Relaxed structures from a DFT study of the reaction SiH2I2* → SiHI2* + H* on Si-terminated NbSi2(10-12) precovered with 9.1 Cl per nm²

They can include metastable forms and reference structures, such as a clean host or a free molecule. Learned potentials proposed many of the starting structures, and made any amorphous part.

A slab (Cl14Nb27Si60), relaxed in rev-vdW-DF2 with the first 45 atoms held:
101
Lattice="14.3393 0 0 -4.658 10.7008 0 0 0 27.5" pbc="T T F"
Si 10.837 1.617 6
Si 6.56 2.243 6.037
Si -0.275 5.184 6
Si 9.787 5.81 6.037
Si 2.952 8.751 6
Si -1.325 9.377 6.037
Si 13.782 0.504 6.487
Si 2.67 4.071 6.487
Si 5.897 7.638 6.487
Nb 8.364 0.541 6.881
Si 4.105 1.081 6.863
Nb 11.592 4.108 6.881
Si 7.332 4.648 6.863
Nb 0.479 7.674 6.881
Si 10.559 8.215 6.863
Nb 0.284 2.986 7.313
Nb 3.511 6.553 7.313
Nb 6.738 10.12 7.313
Nb 1.702 0.082 7.744
Nb 4.929 3.648 7.744
Nb 8.156 7.215 7.744
Si 9.119 3.031 7.763
Si -1.993 6.598 7.763
Si 1.234 10.165 7.763
Si 12.238 1.901 8.138
Si 1.126 5.468 8.138
Si 4.353 9.035 8.138
Si 6.803 2.023 8.588
Si 2.526 2.649 8.626
Si 10.03 5.59 8.588
Si 5.753 6.216 8.626
Si -1.082 9.157 8.588
Si 8.981 9.783 8.626
Si 9.748 0.911 9.076
Si -1.364 4.478 9.076
Si 1.863 8.045 9.076
Nb 4.331 0.947 9.47
Si 0.071 1.487 9.451
Nb 7.558 4.514 9.47
Si 3.298 5.054 9.451
Nb 10.785 8.081 9.47
Si 6.525 8.621 9.451
Nb 10.589 3.393 9.901
Nb -0.523 6.96 9.901
Nb 2.704 10.526 9.901
Nb 12.001 0.489 10.284
Nb 0.892 4.076 10.302
Si 8.333 7.001 10.317
Nb 4.125 7.59 10.28
Si -2.781 10.611 10.349
Si 5.103 3.457 10.372
Si 8.217 2.301 10.692
Si 11.422 5.841 10.691
Si 0.316 9.419 10.7
Si 12.864 3.117 11.224
Si 1.717 6.652 11.222
Si 4.95 10.214 11.224
Si 2.623 2.457 11.309
Si 6.001 5.966 11.258
Si 9.194 9.569 11.271
Si 5.711 1.326 11.687
Si -2.139 8.495 11.66
Si 8.91 4.915 11.763
Nb 0.245 1.36 12.002
Nb 3.554 5.01 11.994
Si -0.773 5.451 12.04
Nb 6.767 8.514 12.002
Si 10.433 1.83 12.061
Si 2.473 9.042 12.117
Nb 3.401 0.19 12.435
Nb 9.856 7.329 12.398
Nb 6.622 3.683 12.573
Si 12.258 0.279 12.822
Nb 7.969 0.932 12.821
Si 4.437 7.991 12.827
Nb 11.224 4.435 12.888
Nb 0.043 7.959 12.857
Si 4.185 2.766 13.097
Si 1.266 4.957 13.187
Si 7.558 6.47 13.262
Si -3.69 9.916 13.278
Si 9.112 3.2 13.526
Si -2.234 6.841 13.588
Si 1.116 10.21 13.677
Si 12.523 2.361 13.883
Si 0.634 2.919 14.062
Cl 3.957 6.395 14.175
Si 6.23 9.372 14.269
Cl 3.459 1.475 14.741
Cl 6.737 2.161 14.733
Cl 6.704 5.204 14.774
Cl 0.985 6.507 14.819
Cl 9.222 7.034 14.858
Cl 4.581 10.649 14.894
Cl -1.519 8.376 15.013
Cl 12.012 5.296 15.22
Cl -4.265 10.13 15.303
Cl 1.348 9.926 15.759
Cl 12.04 1.859 15.886
Cl 0.862 3.011 16.128
Cl 6.732 8.807 16.18
